We ran r²SCAN+rVV10 on NaLiTe (space group Pnma) (T/K = 300) and found that its a-axis lattice thermal conductivity is 2.4 W/m·K, its κ<sub>L</sub>,b is 2.5 W/m·K and its κ<sub>L</sub>,c is 2.3 W/m·K. When rutile SnO2 (space group P42/mnm) (at 600 K) is calculated with r2SCAN, the a-axis lattice thermal conductivity is 17 W/m·K, the κ<sub>L</sub>,b is 17 W/m·K and the κ<sub>L</sub>,c is 26 W/m·K. When Ba<sub>12</sub>FeSi<sub>3</sub>S<sub>20</sub> (space group Pm) (T/K = 600) is calculated with r²SCAN+rVV10, the a-axis lattice thermal conductivity is 0.61 W/m·K, the κ<sub>L</sub>,b is 0.67 W/m·K and the κ<sub>L</sub>,c is 0.58 W/m·K. We ran r²SCAN+U on NaFeO2 (space group P41212) (at 300 K) and found that its a-axis lattice thermal conductivity is 3.4 W/m·K, its κ<sub>L</sub>,b is 3.4 W/m·K and its κ<sub>L</sub>,c is 5.0 W/m·K. When KNpN<sub>2</sub> (space group C2/m) (T/K = 300) is calculated with r2SCAN, the κ<sub>ph</sub> is 8.9 W/m·K, the isotope-pure lattice thermal conductivity (LTC) is 8.9 W/m·K, the lattice contribution to the thermal conductivity with 100 nm grains is 6.3 W/m·K, the phonon thermal diffusivity is 4.4 mm²/s, the isochoric heat capacity Cv is 2.00 MJ/(m³ K) and the anharmonic linewidth/frequency (heat-capacity-weighted, %) is 1.8. When Ba<sub>2</sub>IrO<sub>5</sub> (space group Pnma) (T/K = 600) is calculated with r2SCAN, the a-axis lattice thermal conductivity is 0.82 W/m·K, the κ<sub>L</sub>,b is 1.4 W/m·K and the κ<sub>L</sub>,c is 0.72 W/m·K. When Ba<sub>2</sub>MnGe<sub>2</sub>O<sub>7</sub> (space group P-42<sub>1</sub>m) (T/K = 300) is calculated with r²SCAN+U, the a-axis lattice thermal conductivity is 2.0 W/m·K, the κ<sub>L</sub>,b is 2.0 W/m·K and the κ<sub>L</sub>,c is 1.6 W/m·K. We ran r2SCAN on MnRhTiS<sub>4</sub> (space group Cm) (T/K = 300) (remark: metallic, and in good metals electrons carry most of the heat; the lattice part leaves out scattering by electrons, so may be too high) and found that its κ<sub>ph</sub> is 2.2 W/m·K, its isotope-pure lattice thermal conductivity (LTC) is 2.2 W/m·K, its lattice contribution to the thermal conductivity with 100 nm grains is 1.8 W/m·K, its phonon thermal diffusivity is 1.0 mm²/s, its isochoric heat capacity Cv is 2.18 MJ/(m³ K) and its anharmonic linewidth/frequency (heat-capacity-weighted, %) is 3.7.